Calculated properties

[PBE0-D3(BJ)//ωB97X-D3(BJ)] gas-phase dissociation CrO2(OH)(OiPr) → CrO2(OH) + OiPr (remark: not checked against measurements; the double hybrid and the other functionals disagree): BDE at 0 K = 2.97 eV
[DD-PBE0 on HSE06 geometries] α-alumina in R3̄c, (Hf_Al–Ca_Al) defect complex, charge +1, spin 1/2, about C1 symmetry, nucleus: Al with 6 O at 1.80 to 2.01 Å, 1.97 Å from the atom with the most spin (remark: the isotropic part lacks core polarization): isotropic hyperfine parameter a for ²⁷Al = -16.9 MHz, ²⁷Al anisotropic hyperfine constant b (A∥ = a + 2b) = -0.54 MHz
[PBEsol] migration of Al along a Σ3 [11̄0](112) symmetric tilt grain boundary in fcc-Cu (remark: the same calculation in r2SCAN missed its lab check): E_seg relative to the most stable bulk Cu site (negative = bound) = -0.11 eV
[r2SCAN with semicore states] amorphous GaZnO_x (Ga/Zn = 5/1), O atom (bonded to 4 Ga at 1.86 to 2.18 Å), non-defective cell, melt-quench realization 4 (remark: such values missed their lab check; a learned potential made the glass): C_Q(¹⁷O) = 3.29 MHz
[optB88-vdW on rev-vdW-DF2 geometries] clean Al(111) single-crystal surface, ordered monolayer of the phosphonic acid C12H11O3P (R-PO(OH)2 → RPO3H* + ½ H2, R = biphenyl-4-yl), Γ = 3.63 molecules nm⁻², 1/cell (remark: not checked against measurements; a thicker slab binds a little more weakly): energy of reaction per attached molecule starting from the unfunctionalised substrate and the gas (negative if downhill) = -3.57 eV
[RPBE on r2SCAN geometries] fluorinated monoclinic HfO₂(1̄11) surface with 18.3 F atoms per nm², one impact of a neutral 25 eV Kr atom, polar angle 0°, aim 0.1 Å from highest Hf, trajectory clearing F at 1.8 Å above the top by 0.54 Å and Hf at the top by 0.10 Å, T_slab = 0 K, at F_max on the projectile (remark: not checked against measurements; one trajectory, not a mean): potential energy relative to the slab at rest and the projectile at infinity = 7.07 eV
[harmonic transition-state theory on rev-vdW-DF2] acac release from adsorbed SiH₃OC(CH₃)(CHC(CH₃)(O)) to give adsorbed acac and adsorbed SiH₃ on Ni/Si-terminated NiSi(010) (axes b < a < c), acac: acetylacetonate (remark: this method missed its lab check on barriers; a pose with a barely broken bond is lower): log10 of the reverse reaction rate per site in s⁻¹ at unit coverages and 300 °C = 3.0
[CCSD(T)//ωB97X-D3(BJ)] the gas-phase dissociative electron attachment e⁻ + PMe2(OiPr) → PMe2⁻ + OiPr (remark: not checked against measurements): thermochemical onset at 0 K = 3.12 eV
[r2SCAN] one extra Ge atom in porous carbon-doped silicon oxide (SiCOH) with two methyl groups for each three Si, total cell charge +2, mean over cells of the lowest-energy site (remark: the glass is a bond-switching model): Bader effective charge of Ge, positive for electron loss = 1.33 e, net spin moment = 0.0 Bohr magnetons
[r2SCAN with semicore states] amorphous In-Ga-Zn oxide (In:Ga:Zn = 4:1:1), In atom (bonded to 6 O at 2.10 to 2.20 Å), defect-free, quenched sample 5 (remark: such values missed their lab check, which had only other elements; a learned potential made the glass): ¹¹⁵In NQCC (C_Q) = 115 MHz
[harmonic transition-state theory on r2SCAN+rVV10//rev-vdW-DF2] decomposition of chemisorbed or physisorbed CH₃C(CH)OH to surface-bound CH₃C(CH)O and H on Co/Si-terminated CoSi₂(110) (remark: the same calculation in rev-vdW-DF2 missed its lab check on barriers): log10(kf/s⁻¹) at 200 °C = 10.0, log10(kf/s⁻¹) at 300 °C = 10.6, log10(kf/s⁻¹) at 400 °C = 11.0, log10 of the reverse reaction rate per site in s⁻¹ at unit coverages and 300 °C = 2.9
[r2SCAN] O-deficient monoclinic HfO₂ (P21/c) with 3.12% of O sites vacant and uncompensated, lattice-matched to the (001) plane of the polar phase at +2% biaxial strain, in its own lowest-energy orientation, Hf₃₂O₆₂ supercell (remark: not checked against measurements): ΔE vs. polar Pca21 film = -84.9 meV per formula unit
[RPBE] isolated Pt adatom at the A-type step (square microfacet) of Rh(111) (remark: the same calculation in r2SCAN+rVV10 missed its lab check on barriers): diffusion barrier for hops on the terrace above the step = 0.170 eV, hopping activation energy along the base of the step = 0.600 eV, activation energy for hopping down over the step edge, starting at the upper edge = 0.457 eV, step-edge (Ehrlich–Schwoebel) barrier for interlayer hopping, descent saddle minus terrace saddle = 0.228 eV, activation energy for step descent via the exchange mechanism, starting at the upper edge = 0.485 eV, ES barrier for descent by exchange, E_saddle(step) − E_saddle(terrace) = 0.256 eV
[DD-PBE0 on HSE06 geometries] 4H-SiC in P63mc, P on Si's site next to Sc on Si's site, 4H polytype, charge +1, spin 1/2, on the quasi-cubic site of Si and the quasi-cubic site of Si, about C1 symmetry, nucleus: Si with 4 C at 1.86 to 1.88 Å, 1.86 Å from the atom with the most spin (remark: the isotropic part lacks core polarization): ²⁹Si isotropic hyperfine coupling constant = 24.2 MHz, anisotropic part b of the silicon-29 hyperfine interaction (where A∥ = a + 2b) = -1.18 MHz
[B3LYP-D4/C-PCM] first intermediate in the aqueous cleavage of the Ge-O bond of Ge(OH)3-OSiH3 (a cluster model of SiGe's oxide) by acid hydrolysis with H3O⁺, 4 further explicit waters, etchant at 1 mol/L, associative path; at this point: adduct: Ge–O(leaving group) distance = 1.841 Å
[r2SCAN with semicore states] amorphous InZnO_x (In/Zn = 1/2), Zn atom (bonded to 4 O at 1.94 to 2.06 Å), non-defective cell, melt-quench realization 6 (remark: such values missed their lab check; a learned potential made the glass): ⁶⁷Zn NMR quadrupolar coupling parameter C_Q = -24.8 MHz